{"formula": "GaN", "case": "nitrogen self-interstitial adjacent to a substitutional silicon impurity at the gallium site, charge +1, Cs symmetry, local vibrational mode: the 11th highest of 11, in a phonon gap", "xc": "r2SCAN meta-GGA", "squared amplitude of the normalised mass-weighted eigenvector on one N atom at a distance of 1.76 Å from the defect Si": 0.04, "angle of the mode eigenvector to the crystallographic c axis at the defect's silicon atom [°]": 29}
{"formula": "beta-Si3N4", "case": "substitutional magnesium impurity at the silicon site adjacent to a substitutional hafnium impurity at the silicon site, net spin 0 μB at charge 0 and 1 μB at charge -1", "xc": "DD-r²SCAN", "remark": "one vibration describes it poorly; such barriers missed their lab check, and real ones can be far lower", "classical barrier to hole trapping by the defect in charge state -1, from configuration-coordinate curves [eV]": 0.22}
{"formula": "W interstitial in hydrogenated amorphous silicon carbonitride (a-SiCN:H, 39 at.% H)", "case": "charge 0, mean over cells' lowest sites", "xc": "r2SCAN meta-GGA", "remark": "not checked against measurements; the glass is a bond-switching model; the glass settled further in some cells", "solution energy with respect to elemental bulk W [eV]": 3.46, "solution energy relative to an isolated W atom [eV]": -4.47}
{"formula": "alpha-Al2O3", "case": "copper interstitial adjacent to a substitutional carbon impurity at the oxygen site, charge -1, atom: C with 4 Al at 1.86 to 1.95 Å and 1 Cu at 1.89 Å, part of the defect", "xc": "r²SCAN ΔSCF", "remark": "such values missed their lab check", "C 1s initial-state CLS vs. C_Al (q = +1) [eV]": -12.10}
{"formula": "Ti5Si3", "sg": "P63/mcm", "case": "germanium diffusion via vacancies, starting from Ge on Ti's site and a vacancy of Ti, whose lowest pair has Ge moved to Si's site", "xc": "r2SCAN meta-GGA", "m_Ge at the TS [Bohr magnetons]": 0.01, "V_rel (saddle point) [Å^3]": 1.8, "shortest Ge–Ti separation in the transition-state geometry [Å]": 2.48, "shortest Ge–Si separation in the transition-state geometry [Å]": 2.68}
{"formula": "Si diffusion along the Σ19 (116)[1-10] symmetric tilt grain boundary in bcc Mo", "xc": "RPBE", "remark": "the same calculation in r2SCAN missed its lab check", "substitutional Si energy relative to the most stable Si site there [eV]": 0.00, "energy of the Si–vacancy complex on Mo sites above the most stable Si configuration there [eV]": 0.73, "relative energy of the Si interstitial or interstitialcy, referenced to the most stable Si state there [eV]": 0.32}
{"formula": "Ge-doped antipolar orthorhombic Pbca Hf0.75Zr0.25O2 with 3.12% of the cation sites occupied by Ge", "case": "stress-free, one quasi-random Hf23Zr8GeO64 cell", "xc": "DFT-LDA", "remark": "not checked against measurements", "shortest axis of the pseudocubic unit cell [Å]": 4.955, "b_pc (a_pc ≤ b_pc ≤ c_pc) [Å]": 5.002, "longest pseudocubic lattice parameter [Å]": 5.172}
{"formula": "monoclinic Hf0.5Zr0.5O2, space group P21/c, anion-doped with carbon (1.56% of anion sites) and containing 1.56% compensating oxygen vacancies", "case": "stress-free, one quasi-random Hf16Zr16CO62 cell", "xc": "HSE06 hybrid DFT", "remark": "not checked against measurements", "calculated energy gap (counting any defect levels) [eV]": 3.7}
{"formula": "interstitial H in amorphous In-Ga-Zn oxide (In:Ga:Zn = 3:1:2)", "case": "mean over samples", "xc": "HSE06 + transition-state theory with r²SCAN prefactors", "remark": "a learned potential made the glass; the activation energy is too high, to judge by measurements", "common logarithm of the defect's diffusion coefficient in cm² s⁻¹, charge state +1, 100 °C": -17.6}
{"formula": "CpH adsorbed on Al-terminated D023-ZrAl3(110)", "xc": "detailed balance with unit sticking on rev-vdW-DF2", "remark": "this method missed its lab check on binding energies", "log10 of the desorption rate constant in s⁻¹ at 200 °C": 5.3, "log10 of the desorption rate constant in s⁻¹ at 300 °C": 7.4, "log10 of the desorption rate constant in s⁻¹ at 400 °C": 8.8}
{"formula": "4H-SiC", "sg": "P63mc", "case": "substitutional calcium impurity at the silicon site, 4H polytype, charge +1, spin 3/2, on the quasi-cubic site of Si, about Cs symmetry", "xc": "HSE06 hybrid DFT", "remark": "a state with opposed spins is lower; the ground state is unsure", "net unpaired spin on all carbon atoms combined [electrons]": 2.71, "net unpaired spin on all calcium atoms combined [electrons]": 0.22, "net unpaired spin on all silicon atoms combined [electrons]": 0.07}
{"formula": "OH/H-terminated Ge(100)-(2×1) (one of each per dimer, all OH on one side of the row)", "case": "etch step (*Ge)2(*GeH)Ge(OH) + HBr(g) → (*Ge)2GeBr(OH) + *GeH2 (HBr breaking the Ge-Ge dimer bond), at the Ge that starts bonded to O at 1.80, Ge at 2.44, Ge at 2.45 and Ge at 2.51 Å, whose 2.51 Å bond breaks, 1.28 nm² cell", "xc": "transition-state theory on HSE06-D3(BJ)//r²SCAN+rVV10", "remark": "r2SCAN+rVV10 missed its lab check on barriers; a higher saddle may lie on the way", "log10 reaction rate (s⁻¹ per free site, from gas, 1 Torr, 250 °C)": -4.7, "log10 reaction rate (s⁻¹ per free site, from gas, 1 Torr, 600 °C)": -1.7}
{"formula": "monoclinic HfO2", "sg": "P21/c", "case": "C on O's site next to Nb on Hf's site, charge +2, spin 1/2, on the O site with 3 Hf at a mean 2.08 Å, about C1 symmetry, nucleus: Nb with 6 O at 1.99 to 2.19 Å and 1 C at 2.02 Å, part of the defect, 2.02 Å from the atom with the most spin", "xc": "DD-PBE0 on HSE06 geometries", "atomic spin population (Voronoi partitioning) [electrons]": 0.080}
{"formula": "gas-phase reaction Sc(OH)Cl2 + H2O → Sc(OH)2Cl + HCl", "xc": "collision-limit rate theory on CCSD(T)//ωB97X-D3(BJ)", "remark": "the same calculation in ωB97M-V missed its lab check on rates; no saddle was found, and the real rate may be far lower; the pair may be trapped as a complex", "log10 of an upper limit on the rate constant (cm³ molecule⁻¹ s⁻¹) at 100 °C in the high-pressure limit": -14.1, "log10 of an upper limit on the rate constant (cm³ molecule⁻¹ s⁻¹) at 200 °C in the high-pressure limit": -13.0, "log10 of an upper limit on the rate constant (cm³ molecule⁻¹ s⁻¹) at 300 °C in the high-pressure limit": -12.2, "log10 of an upper limit on the rate constant (cm³ molecule⁻¹ s⁻¹) at 400 °C in the high-pressure limit": -11.7}
{"formula": "breaking of the Zn-Se bond in a cluster model of ZnSe, Zn(OH)(H2O)2-SeH, on reaction with HCl in the aqueous phase", "case": "3 further explicit waters, etchant at 1 mol/L, its parts already together, a path on which the metal first binds the new group", "xc": "ωB97M-V/SMD//B3LYP-D4", "remark": "this method missed its lab check; includes the metal's uptake of water; the metal may hold too few waters", "reactant complex (RC) electronic energy relative to infinitely separated reactants [kJ/mol]": -131.2, "E_el(TS1, Zn-Cl formation) − E_el(separated reactants) [kJ/mol]": -124.7, "electronic energy, with respect to the isolated reactants, of the intermediate with the bond unbroken and a new group other than H2O bound to the metal centre [kJ/mol]": -153.7, "E_el(TS2, Zn–Se cleavage) − E_el(separated reactants) [kJ/mol]": -97.2, "electronic energy of the product complex relative to the isolated reactants [kJ/mol]": -107.4}
{"formula": "3C-SiC (F-43m) containing 3.0×10²¹ cm⁻³ of substitutional S_Si (6.25% of the Si sublattice)", "case": "periodic array of neutral dopants, at the undoped r2SCAN lattice, site symmetry 3m, no spin-orbit coupling", "xc": "TASK on r²SCAN geometries", "remark": "not checked against measurements; another form is close in energy, and other methods may prefer it", "calculated mean in-gap impurity-band position ⟨E_IB⟩ − E_VBM [eV]": 1.39, "calculated E_min − E_VBM for the impurity band in the gap [eV]": 0.95, "calculated in-gap impurity band maximum above the valence band edge [eV]": 1.57, "occupancy of the in-gap impurity band [%]": 100, "proportion of the impurity-induced gap states residing on sulfur [%]": 25, "proportion of the impurity-induced gap states on the sulfur atom's nearest neighbours [%]": 38}